We ran PBE on the (11-20) surface plane of W2MoN3 (P-6m2) (8.5 Å film) and found that its WF is 4.22 eV.